First-principles data

HSE06 on r2SCAN geometries predicts that an O atom (bonded to 1 In, 2 Ga and 1 Zn; 3.39 Å from the defect) at an O vacancy (charge 0; the missing O was bonded to 1 In and 3 Ga; nearest metals Ga at 1.8 Å, Ga at 2.3 Å, Ga at 2.3 Å, In at 2.4 Å and Ga at 3.6 Å) in a-InGaZnO4 (remark: such values missed their lab check; a learned potential made the glass; it may ionize in a larger cell) has a C_Q (e²qQ/h) of ¹⁷O of 2.58 MHz.